reaction Ni(Me-amd)2* → Ni(Me-amd)* + Me-amd* on Ni/Si-terminated NiSi(111) precovered with 7.8 Ni per nm², 1.54 nm² cell, Me-amd: N,N'-dimethylacetamidinate; harmonic transition-state theory on r2SCAN+rVV10//rev-vdW-DF2 (remark: the same calculation in rev-vdW-DF2 missed its lab check on clean surfaces' barriers; the surface itself rearranges; the saddle has no imaginary mode on a rigid slab; may be too fast, as any rise to the separated fragments isn't counted); log10 of the forward rate constant in s⁻¹ at 200 °C 7.5; log10 of the forward rate constant in s⁻¹ at 300 °C 8.3; log10 of the forward rate constant in s⁻¹ at 400 °C 8.8
H3O⁺-assisted cleavage of the Sc–O bond by HF in water for the Sc(OH)F(H2O)-OSc(OH)2(H2O) cluster model of Sc2O3, pathway with the new ligand coordinating to the metal first, 3 additional explicit waters, preformed etchant complex at 1 mol/L; ωB97M-V/SMD//B3LYP-D4 (remark: this method missed its lab check; another path, with a much lower barrier, may be taken instead; the metal has fewer neighbors than in many solids, so may react far more easily than its film; the metal may hold too few waters; ωB97M-V's barriers on metals are below measured ones; forms with a further bridge, which can be much lower, were left out); Gibbs free energy of activation ΔG‡ at 25 °C for the greatest climb from the reactants or any previously reached minimum 43.9 kJ/mol; common logarithm of the transition-state theory (TST) rate per bond per second with 1 molar pre-associated etchant at 25 °C 5.1
adsorbate-free GaAs(110), reaction PH3(g) → PH2* + H* (dissociative adsorption; PH2 goes to the Ga atom and H to the P atom) at two bonded surface atoms (bare Ga and bare P), 1.35 nm² surface cell; transition-state theory on r2SCAN+rVV10 (remark: this method missed its lab check on barriers); log10 of the number of barrier crossings per second per free site from the gas at 1 Torr, 400 °C -0.3; log10 of the number of barrier crossings per second per free site from the gas at 1 Torr, 550 °C 0.2; log10 of the number of barrier crossings per second per free site from the gas at 1 Torr, 700 °C 0.6; base-10 logarithm of the rate constant (s⁻¹) at 400 °C, with the adsorbed state as the initial state 4.0; base-10 logarithm of the rate constant (s⁻¹) at 550 °C, with the adsorbed state as the initial state 5.5; base-10 logarithm of the rate constant (s⁻¹) at 700 °C, with the adsorbed state as the initial state 6.6
monoclinic gallium oxide, Zn(Ga)-Fe(Ga) complex, charge 0, spin 2, on the Ga site with 4 O at a mean 1.84 Å and the Ga site with 6 O at a mean 2.00 Å, about C1 symmetry, nucleus: O with 2 Ga at 1.85 to 1.94 Å and 1 Fe at 1.96 Å, 1.96 Å from the atom with the most spin; hybrid DFT (HSE06); ¹⁷O isotropic hyperfine coupling constant -17.9 MHz; A_dip(¹⁷O) (A∥ = A_iso + 2A_dip) -3.16 MHz; eQV_zz/h at the ¹⁷O nucleus 4.66 MHz; nuclear quadrupole coupling asymmetry η 0.34; spin density integrated over the atom's Voronoi cell 0.146 electrons; N_s↑ − N_s↓ in the atom's PAW sphere 0.009 electrons
SrO-terminated, hydroxylated and reconstructed tetragonal SrTiO3(001) surface with two-Sr-bridging OH and lattice OH, after uptake of 5.0 HF per nm², removal of one surface atom as H2O(g), 1.21 nm² surface cell; RPBE//r2SCAN+rVV10 (remark: not checked against measurements; a rebuilt layer, which a real surface needn't reach; an upper bound); removal energy of the most easily removed site found, with surface species providing any ligands 0.36 eV
aqueous cleavage of the Si-Si bond of SiH3-SiH3 (a cluster model of silicon) by F⁻, microsolvated with 1 extra H2O, 1 mol·L⁻¹ etchant, associative (via adduct); PBE0-D3(BJ)/SMD//B3LYP-D4 (remark: this method missed its lab check; no saddle was found, so a constrained structure stands in for it; with so few waters the separated reactants lie too high, so the etchant seems too reactive); free energy of the Si–O bond-forming transition state TS3 relative to the isolated reactants at 25 °C 58.1 kJ/mol
gaseous ReOF, name: fluorooxorhenium; G0W0@ωB97X-D3(BJ)//ωB97X-D3(BJ) (remark: not checked against measurements); E_B of occupied level 7 (numbered from the HOMO, degenerate levels grouped) 14.4 eV; E_B of occupied level 8 (numbered from the HOMO, degenerate levels grouped) 16.0 eV; E_B of occupied level 9 (numbered from the HOMO, degenerate levels grouped) 16.4 eV; E_B of occupied level 10 (numbered from the HOMO, degenerate levels grouped) 17.3 eV; E_B of occupied level 11 (numbered from the HOMO, degenerate levels grouped) 29.6 eV; E_B of occupied level 12 (numbered from the HOMO, degenerate levels grouped) 36.8 eV
H interstitial close to the Ge(001)/SiO2 interface, 1.0 Å into the amorphous SiO2 from interface 2, bonded to 1 O at charge +1, bonded to 1 O at charge -1, Fermi level at the VBM of Ge, against H2 molecules; DFT (r2SCAN) (remark: one site in one model; includes a wider rearrangement of the stack; the H stays a proton, with its electrons on the stack's own atoms; not checked against measurements); defect formation energy E_f for q = -1 1.02 eV
biaxially strained (+1.5%) clean Si(001)-(2×1), reaction Bi (second layer) + Si (top layer) → Bi (top layer) + Si (second layer) (direct exchange between the top two layers; the two bonded atoms swap places directly, with no adatom or vacancy to help), 2.44 nm² surface cell; r2SCAN+rVV10 (remark: not checked against measurements; a bare dimer is flat rather than buckled in some state; on this stretched face a flat dimer may be lower); reaction energy -1.46 eV; E_rxn to the product, at the best site located -1.53 eV
HCHO* → HCO* + H* on Rh(111) precovered with 9.9 CO/nm², surface cell area 1.01 nm²; r2SCAN+rVV10//rev-vdW-DF2 (remark: the same calculation in rev-vdW-DF2 missed its lab check on clean surfaces' barriers; the barrier may be too high, as the path starts above the reactants' lowest state; the slab's lower magnetic state isn't used); activation barrier relative to the adsorbed reactant 0.48 eV; E_a of the reverse step, with the products adsorbed apart as the reference 0.85 eV; coverage-induced shift of the transition-state energy from its clean-surface value, both relative to the gas phase 0.73 eV
the aqueous equilibrium [Sc(H2O)7]³⁺ + C10H12N2O8⁴⁻ ⇌ [Sc(C10H12N2O8)(H2O)]⁻ + 6 H2O, ligand, in any protonation state: ethylenediaminetetraacetate; PBE0-D3(BJ)/SMD//B3LYP-D4 with 12 explicit outer waters (remark: the same calculation in ωB97M-V/SMD missed its lab check; the method's mean absolute error on like measurements is 3.3 log units; a structure keeps a stray imaginary mode); log K for binding at 25 °C 45.2
individual cobalt atom adsorbed on the (111) surface of platinum under an equibiaxial compressive strain of 3%; transition-state theory on r2SCAN+rVV10 (remark: not checked against measurements); jump rate per path along the easiest diffusion direction at 25 °C 2.7e+09 s⁻¹; jump rate per path along the easiest diffusion direction at 100 °C 1.1e+10 s⁻¹; jump rate per path along the easiest diffusion direction at 250 °C 5.1e+10 s⁻¹; jump rate per path along the easiest diffusion direction at 400 °C 1.2e+11 s⁻¹
α-cristobalite SiO2(101) surface with 4.9 single silanol groups per nm², band of the symmetric C-H stretch of CH3 bonded to C (2 modes per cell) at the reacting site after the step O-H* + Hf(MeCp)2Me(OMe) → O-Hf(MeCp)2Me* + MeOH, cell area 1.6 nm²; DFT-PBEsol (remark: such values missed their lab check in r2SCAN+rVV10; the product may have lower forms); intensity-weighted harmonic frequency ΣI_iω_i/ΣI_i 2949 cm⁻¹
In2O3 in the amorphous state, H atom (neighbours In at 1.92 Å (which has 6 O), In at 1.93 Å (5 O); nearest O at 2.41 and 2.60 Å) at an O vacancy with one H 3.8 Å away (charge -1; as H on metal; the missing O was bonded to 3 In; the metals nearest to the vacant site are In at 1.8 Å, In at 1.9 Å, In at 2.2 Å, In at 3.5 Å and In at 3.5 Å); LAK on r2SCAN geometries (remark: such values missed their lab check, which had only other elements; a learned potential made the glass; it may ionize in a larger cell; metals trap two of the electrons, and in HSE06 such forms are almost never as stable as charge +1); C_Q(²H) 0.045 MHz; asymmetry parameter of the nuclear quadrupole interaction 0.43
Ge(100)-(2×1), with one SH and one H on each dimer, and every SH on the same side of the row, reaction S-H* + TiCl4 → S-TiCl3* + HCl (first ligand exchange), 1.28 nm² cell; HSE06-D3(BJ)//r2SCAN+rVV10 with a ωB97M-V cluster correction (remark: not checked against measurements); E_ads of the unreacted molecule (negative = bound) -0.60 eV; reaction energy ΔE, separated reactants → separated products 0.17 eV; energy of reaction from isolated reactants to adsorbed products, before any product desorbs 0.17 eV; desorption energy of the gas-phase product 0.00 eV
the sublimation Co2(C8H17N2)4(s) → Co2(C8H17N2)4(g) (C8H17N2 has SMILES CC[N-]C(C)=NC(C)(C)C), molecular crystal, space group P21/c, 4 formula units per primitive cell; r2SCAN+rVV10//rev-vdW-DF2 (remark: the same calculation in rev-vdW-DF2 missed its lab check on differences between like compounds); sublimation energy at 0 K without ZPE 196.5 kJ/mol; latent heat of sublimation at 298 K, estimated by subtracting 2RT from the static energy 191.5 kJ/mol
a-Ga-Zn-O (cation ratio Ga:Zn = 5:1), O atom (bonded to 2 Ga and 1 Zn; 3.16 Å from the defect) at interstitial H (charge +1; as a hydroxyl; nearest metals Ga at 2.4 Å, Ga at 2.4 Å, Ga at 2.5 Å, Ga at 2.9 Å and Zn at 3.1 Å); DFT (r2SCAN) (remark: not checked against measurements; a learned potential made the glass; without the cell's charged background, about 0.2 eV higher per unit of positive charge; with the core hole its sign may differ); initial-state chemical shift of the O 1s binding energy from its mean in the defect-free film 0.16 eV; initial-state contribution to the O 1s binding energy shift, referenced to the same atom with no defect present 0.19 eV
amorphous In-Ga-Zn-O (In:Ga:Zn = 2:1:2), O atom (bonded to 1 In, 1 Ga and 1 Zn; 2.76 Å from the defect) at an O vacancy (charge +2; the missing O was bonded to 1 In, 1 Ga and 1 Zn; nearest metals Ga at 1.9 Å, Zn at 2.0 Å, In at 2.6 Å, Ga at 3.3 Å and Ga at 3.3 Å); DFT (r2SCAN) (remark: such values missed their lab check; a learned potential made the glass; includes a lasting rearrangement of the glass); nuclear quadrupole coupling constant C_Q of ¹⁷O 5.05 MHz; asymmetry parameter of the nuclear quadrupole interaction 0.44
theta-Al2O3 [C2/m], Hf on Al's site next to interstitial H, charge -1, Cs symmetry, local vibrational mode: the highest of 3; HSE06 at r2SCAN's lattice; harmonic vibrational frequency (100-site supercell, single k-point) 1720 cm⁻¹
a-In-Zn-O (cation ratio In:Zn = 1:5), H atom (of a hydroxyl; nearest O at 0.976 and 1.85 Å; its O has Zn at 1.96 Å (which has 4 O), Zn at 2.00 Å (4 O), Zn at 2.21 Å (5 O)) at interstitial H (charge -1; as a hydroxyl; nearest metals Zn at 2.3 Å, Zn at 2.5 Å, Zn at 2.5 Å, Zn at 2.5 Å and In at 2.8 Å); LAK on r2SCAN geometries (remark: such values missed their lab check, which had only other elements; a learned potential made the glass; it may ionize in a larger cell; metals trap two of the electrons, and in HSE06 such forms are almost never as stable as charge +1; includes a lasting rearrangement of the glass); C_Q(²H) 0.257 MHz; asymmetry parameter of the nuclear quadrupole interaction 0.06
gaseous Sr(allyl), name: (allyl)strontium; binary-encounter-Bethe (BEB) theory on G0W0 levels//ωB97X-D3(BJ) (remark: not checked against measurements); total ionization cross section at an incident electron energy of 50 eV 14.2 Å²; total ionization cross section at an incident electron energy of 70 eV 13.8 Å²; total ionization cross section at an incident electron energy of 100 eV 12.6 Å²; total ionization cross section at an incident electron energy of 200 eV 9.19 Å²; total ionization cross section at an incident electron energy of 500 eV 5.10 Å²; total ionization cross section at an incident electron energy of 1000 eV 3.02 Å²
the first transition state in the aqueous cleavage of the Si-N bond of Si(OH)3-NHSiH3 (a cluster model of silicon nitride) by OH⁻, 2 further explicit waters, etchant at 1 mol/L, associative path; at this point: Si-O forms; ωB97M-V/SMD//B3LYP-D4; Wiberg bond index (WBI) for the Si-N bond to the departing group 0.75; IAO partial charge of the central Si 1.85 e; net atomic charge of the leaving N from IAO population analysis -1.20 e; forming-bond Si–O Wiberg index 0.20
reaction TaCl* → Ta* + Cl* on Al-terminated Al3Ta(110) precovered with 2.9 I per nm², surface cell area 1.4 nm²; r2SCAN+rVV10//rev-vdW-DF2 (remark: the same calculation in rev-vdW-DF2 missed its lab check on clean surfaces' barriers); coverage-induced shift of the transition-state energy from its clean-surface value, both relative to the gas phase -1.23 eV
aqueous-phase [Ce(P2O7)(H2O)6]−, square antiprismatic, doublet, ligand bound by 2 phosphoryl O; ligand, in any protonation state: pyrophosphate; B3LYP-D4/C-PCM with no outer waters; highest harmonic vibrational frequency 3840 cm⁻¹
Al-substituted polar orthorhombic ZrO2 with Al on 12.5% of cation sites and 3.12% of the O sites vacant to compensate it, (001) film, equibiaxial strain -2%, one SQS realization, cell contents Zr28Al4O62; r2SCAN+rVV10 (remark: not checked against measurements; the polar phase is strongly distorted); unit-cell parameter a 5.138 angstrom; b 4.926 angstrom; cell length c 5.125 angstrom
α-In2Se3-type monolayer of GaInS2Se with S-Ga-Se-In-S stacking from the bottom, relative to polar (tetrahedral site at bottom), AbCaB stacking with both metal sites octahedral and the middle anion centred, polar lattice; HSE06 on r2SCAN+rVV10 geometries (remark: not checked against measurements); energy relative to the polar form 424.62 meV per 5-atom cell
bare CoSi2(111) slab whose topmost trilayer is Si–Co–Si, C atom (bonded to H and 2 C; one of 5 alike) of intact adsorbed aniline, surface coverage 0.91 nm⁻²; r2SCAN ΔSCF on r2SCAN+rVV10 geometries (remark: not checked against measurements); core-level C 1s binding-energy shift (relative to C bonded to H and 2 C in gaseous aniline, a mean over 5 such atoms, after adding the adsorbate-free surface's work function) -0.16 eV; initial-state part of the C 1s shift (relative to C bonded to H and 2 C in gaseous aniline, a mean over 5 such atoms, after adding the adsorbate-free surface's work function) 1.82 eV; final-state (screening) part of the C 1s shift (relative to C bonded to H and 2 C in gaseous aniline, a mean over 5 such atoms, after adding the adsorbate-free surface's work function) -1.98 eV
ZrSiO4 [I41/amd], F on O's site next to a vacancy of Si, in its lowest form at each charge; DD-r2SCAN (remark: not checked against measurements); lowest diagonal component of the elastic dipole tensor in its principal axes, for charge state -3 and a Fermi level at the valence band edge (positive if it swells the crystal) 10.8 eV; intermediate principal component of the defect elastic dipole in charge state -3, Fermi energy at the valence-band maximum, positive for a defect that expands the host 13.2 eV; largest principal value of the elastic dipole tensor in charge state -3 with the Fermi level at the VBM (positive for lattice expansion) 21.3 eV
bare silicon (001) surface with a 2×1 reconstruction, band of the antisymmetric Sn-H stretch of SnH3 bonded to Ge (one mode per cell) at the reacting site after the step SnH4(g) → SnH3* + H* (at neighbouring atoms of two dimers in one row (bare Ge and bare Ge)), cell area 2.4 nm²; r2SCAN+rVV10 (remark: the product may have lower forms); average bond length for the stretching mode 1.706 angstrom; axial component of the bond's Cartesian interatomic force constant 13.0 eV/Å²
zinc oxide, N(O)-In(Zn) complex, energetically preferred configuration in each charge state; hybrid DFT (HSE06) (remark: not checked against measurements); Ω_rel for q = +1 with E_F at the valence-band maximum 9.8 Å3; relaxation volume ΔV_rel of the +1 charge state, Fermi energy at the conduction band edge 12.4 Å3; biaxial strain coefficient of the formation energy ((001) plane, tensile strain positive) in charge state +1, Fermi energy at the valence-band maximum -157 meV/%; minimum ∂E_form/∂ε over orientations, uniaxial tension along [100] with lateral relaxation, charge state +1, Fermi level at E_v -49 meV/%; max. dE_f/dε over orientations (uniaxial stress ∥ [100], tensile ε > 0, q = +1, E_F = E_VBM) -42 meV/%
Ni(Me-amd)2 adsorbed on Al-terminated Ni2Al3(10-11), Me-amd: N,N'-dimethylacetamidinate; rev-vdW-DF2 (remark: this method missed its lab check; some starts fell apart, so it may be short-lived); E_ads (negative if bound) -5.42 eV; formation energy w.r.t. Ni(s) + CH4(g) + NH3(g) + H2(g) 5.02 eV
rutile GeO2 [P42/mnm], Pd migration by the interstitial mechanism, path: the lowest for long-range travel along one line, charge +2; hybrid DFT (HSE06) (remark: not checked against measurements); migration barrier E_m 0.91 eV; ΔV_m (> 0 if the migration barrier rises under compression) 0.7 Å3; strain derivative of the migration barrier for biaxial strain in the (001) plane (tensile positive) -52 meV/%; dE_m/dε (uniaxial stress ∥ [100], tensile ε > 0) -14 meV/%